DFT (r2SCAN) run on Ca2Rh3P (calcium rhodium phosphide) [R-3m, no. 166], neutral Rh antisite on the Ca site, periodic cell with 24 atoms finished: density of states N(E) averaged over approximately E_F ± 0.4 eV = 0.647 states/eV per atom
DFT (PBEsol) run on Pt-Ag compound PtAg [Pmmn, no. 59] finished: density of states N(E) averaged over approximately E_F ± 0.4 eV = 0.473 states/eV per atom
BLYP run on Pt-Ag-Cu-Al compound PtAgCuAl3 [Pmm2, no. 25] finished: density of states N(E) averaged over approximately E_F ± 0.4 eV = 0.395 states/eV per atom
DFT (r2SCAN) run on ordered NiZr0.625Ti0.375 [I4/mmm, no. 139] (remark: doubtful: the cells may be in different spin or electronic states, so their differences needn't come from the stated change) finished: density of states N(E) averaged over approximately E_F ± 0.4 eV = 1.062 states/eV per atom, E_mix (ref. NiTi and NiZr, both I4/mmm) = 24.52 meV atom⁻¹